DFT results

Au_Zr in monoclinic ZrO2 (space group P2_1/c, monoclinic) (total spin moment of 1 μB in the -4 charge state and 0 μB in the -5 charge state) was studied in HSE06 hybrid DFT (remark: it has rearranged away from the named sites; one charge is never the lowest (negative U); an unsure charge correction), where its mass-weighted structural difference ΔQ = (Σ mi ΔR_i²)^½ between charge states -4 and -5 equals 4.87 amu^½ Å and its maximum atomic displacement between charge states -4 and -5 equals 0.43 angstrom.
A Cl atom (bonded to Mo) of intact adsorbed MoCl5 on clean Si(100)-p(2×2) with buckled dimers (adsorbate coverage of 0.85 per nm²) was studied in HSE06 ΔSCF on r2SCAN+rVV10 geometries (remark: its lab check passed, but had no case like this; may be in another magnetic state; at best metastable, as a reacted form is lower; less sure, as electrons probably drifted into a level that the hole pulls down), where its BE(Cl 2p3/2) relative to E_vac of the surface prior to adsorption (single-line experimental calibration) equals 203.71 eV.
V_O with 2 N substituting for 2 adjacent O, near the amorphous SiO2/amorphous InGaZnO4 interface (z = 3.3 Å into amorphous InGaZnO4, with z = 0 at interface 1) was studied in TASK (remark: one site in one model; a metastable level in HSE06; includes a wider rearrangement of the stack; an unsure charge correction; the same calculation in HSE06 missed its lab check), where its defect level (+4/+3) above EV of a-InGaZnO4 equals 1.34 eV.
Within HISS + transition-state theory with r2SCAN prefactors, interstitial hydrogen in amorphous indium gallium zinc oxide (In:Ga:Zn = 2:1:3) (mean across samples) (remark: a learned potential made the glass; the activation energy is too high, to judge by measurements) is found to have a log₁₀(D / cm² s⁻¹) in charge state +1 at 100 °C of -19.5.
An In atom (bonded to 6 O; 3.94 Å from the defect) at an O vacancy holding one H (charge +1; as H on metal; the missing O was bonded to 3 In and 1 Zn; nearest metals In at 2.1 Å, In at 2.2 Å, In at 2.5 Å, Zn at 2.7 Å and In at 3.6 Å) in amorphous In-Zn oxide (In:Zn = 2:1) was studied in r2SCAN meta-GGA (remark: such values missed their lab check, which had only other elements; a learned potential made the glass; includes a lasting rearrangement of the glass), where its C_Q(¹¹⁵In) equals 179 MHz and its EFG asymmetry parameter η equals 0.25.
A Ga atom (neighbours O at 1.83, 1.98, 2.10 and 2.21 Å; H at 1.56 Å; nearest metal Ga at 2.95 Å; 1.56 Å from the defect) at an O vacancy holding two H (charge 0; as two H on metals; the missing O was bonded to 3 Ga; nearest metals Ga at 1.9 Å, Ga at 2.3 Å, Ga at 2.4 Å, Ga at 2.9 Å and Ga at 3.0 Å) in amorphous In-Ga mixed oxide with a molar In-to-Ga ratio of 1:2 was studied in HSE06 on r2SCAN geometries (remark: such values missed their lab check; a learned potential made the glass), where its ⁷¹Ga quadrupole coupling constant (C_Q) equals -44.0 MHz and its EFG asymmetry parameter η equals 0.24.
The reaction NH3 → NH2* + H* (dissociative adsorption) on bare monoclinic WO3(001) (1.08 nm² slab cell) was studied in transition-state theory on rev-vdW-DF2//r2SCAN+rVV10 (remark: r2SCAN+rVV10 missed its lab check on barriers; the saddle may be that of another motion), where its log10(rate/s⁻¹) per free site from the gas at 1 Torr, 400 °C equals -2.4, its log10 k (s⁻¹) for barrier crossing from the adsorbed state, 100 °C equals -12.3, its log10 k (s⁻¹) for barrier crossing from the adsorbed state, 200 °C equals -7.0, its log10 k (s⁻¹) for barrier crossing from the adsorbed state, 300 °C equals -3.4 and its log10 k (s⁻¹) for barrier crossing from the adsorbed state, 400 °C equals -0.9.
Hf0.5Zr0.5O2 (polar orthorhombic Pca2₁) doped with Mg on 6.25% of the cation sublattice and charge-balanced by vacancies on 3.12% of O sites ((001) layer under equibiaxial strain of -2%, one Hf15Zr15Mg2O62 special quasi-random cell, domain-wall-free polarization reversal through the tetragonal phase) was studied in r2SCAN+rVV10 (remark: this method missed its lab check; real films switch at far lower fields), where its Ec (intrinsic, max. path slope, forward) equals 8.1 MV/cm and its theoretical intrinsic coercivity from the steepest slope of the polarization-reversal path, backward equals 7.5 MV/cm.
Cleavage through a sheet of Sn on Si sites in the (001) plane of MoSi2 (space group I4/mmm) (C11b structure, 2.44 Sn per nm² or 1 per 4 primitive cells of the plane, neutral cell, cut between atomic planes 1.33 Å apart, with Si outermost on both sides) was studied in r2SCAN+rVV10 on r2SCAN geometries (remark: not checked against measurements), where its change in unrelaxed cleavage energy per Sn atom with respect to the pristine crystal equals -1.53 eV, its rigid-block cohesive strength estimated at the separation of maximum traction in r2SCAN equals 32.1 GPa and its peak traction change Δσ_max/σ_max,0 relative to the pure crystal (estimated at the r²SCAN peak opening) equals -11.7 %.
Within RPBE//r2SCAN+rVV10, the reaction WCl4* → WCl3* + Cl* (further dissociation; following WCl5 → WCl4* + Cl*; the grafted W is bonded to four Al of the surface) on clean Al(111) (1.10 nm² slab cell) (remark: not checked against measurements; a lower path may exist; the saddle may be that of another motion) is found to have an E_act of 0.37 eV and a backward reaction barrier of 0.01 eV.
An O atom (bonded to 3 Ga; 2.97 Å from the defect) at an O vacancy (charge +2; the missing O was bonded to 3 Ga; nearest metals Ga at 1.9 Å, Ga at 2.6 Å, Ga at 2.8 Å, Ga at 3.0 Å and Ga at 3.0 Å) in amorphous Ga-Zn mixed oxide with a molar Ga-to-Zn ratio of 5:1 was studied in LAK on r2SCAN geometries (remark: such values missed their lab check; a learned potential made the glass; includes a lasting rearrangement of the glass), where its ¹⁷O C_Q equals 4.71 MHz.
an MFM capacitor at V = 0 (film: Pca21 Hf0.5Zr0.5O2 (001), both electrodes: Mo (110)) (8 cation planes thick, ordered alloy, bcc Mo strained to fit the film, abrupt single-domain model, polarization counted from cubic fluorite, with Mo in place of all the outermost cations and 1 O added for each outermost cation at its top interface, polarized toward the top interface) was studied in PBEsol on r2SCAN+rVV10 geometries (remark: not checked against measurements), where its top-interface n-type SBH change from its stoichiometric value equals 0.74 eV.
O_i near the a-Al2O3/a-InGa3Zn2O8 interface (2.2 Å deep in amorphous InGa3Zn2O8 measured from interface 1, +2 state with 1 Al, 1 In and 1 Zn neighbours, -2 state with 2 Al, 1 Ga and 1 Zn neighbours) was studied in HISS (remark: one site in one model; includes a wider rearrangement of the stack; the defect moves or rebonds away from this site; not converged with the cell's size; its depth differs with its charge; the same calculation in HSE06 missed its lab check), where its defect level (0/-2) above EV of a-InGa3Zn2O8 equals 2.80 eV.
Within rev-vdW-DF2, the reaction Co(tmeda)* → Co(CH3N(CH2)CH2CH2N(CH3)CH3)* + H* on Al/Co-terminated CoAl(110) precovered with 5.5 AlCl per nm² (0.91 nm² cell, tmeda: tetramethylethylenediamine) is found to have a breaking C-H bond distance at the TS of 1.55 angstrom, an imaginary frequency of the transition state (magnitude, rigid slab) of 948 cm-1, a net adsorbate charge at the transition state from Bader analysis of -0.91 e and a ZPE correction to the forward barrier of -0.13 eV.
Within HSE06 hybrid DFT, vanadium (V, which isn't a vacancy) on Al's site in wurtzite AlN (space group P63mc) (charge 0, spin 1, about C3v symmetry, nucleus: Al with 4 N at 1.88 to 1.90 Å, 3.05 Å from the atom with the most spin, mean of 3 alike) (remark: the isotropic part lacks core polarization) is found to have an isotropic component of the aluminum-27 hyperfine interaction of 8.39 MHz and a b(²⁷Al) = (A∥ − A_iso)/2 of 0.83 MHz.
Within RPBE on r2SCAN geometries, migration of the cadmium interstitial in TaN (space group P-62m, hexagonal) (remark: not checked against measurements) is found to have a migration energy along [001] of 2.54 eV, a migration barrier in all three dimensions of 2.66 eV, a true interstitial energy above the ground-state configuration on a host lattice site of 0.09 eV and a migration barrier for purely interstitial diffusion, without occupying a host lattice site of 2.46 eV.